Simulation summary

According to DFT (LDA), ordered AlIn₀.₅Ga₀.₅S₃ [R3, #146] has a mean electron effective mass of 0.16 electron masses.
At the DFT-r2SCAN level, rhombohedral Al4C3 [R-3m] shows a mean electron effective mass of 0.35 electron masses.
At the DFT-PBE level, Ba2ZrSnO6 [P4/mmm] shows a mean electron effective mass of 0.31 electron masses.
At the DFT-PBE level, W2TeO9 [Cmmm] (remark: doubtful) shows a mean electron effective mass of 0.26 electron masses.
At the DFT-PBEsol level, LaScF₆ [P-3m1, #164] (remark: doubtful) shows a mean electron effective mass of 7.64 electron masses.
According to rev-vdW-DF2, CaPbF₄ [P4/nmm, #129] has a mean electron effective mass of 0.66 electron masses.
At the DFT-PBEsol level, BeZn₃Se₄ [R3m, #160] (in the unit cell of BeZn₃S₄) shows a mean electron effective mass of 0.37 electron masses.
According to DFT-PBE, Sr₂TiSnO₆ [P4/mmm, #123] has a mean electron effective mass of 0.66 electron masses.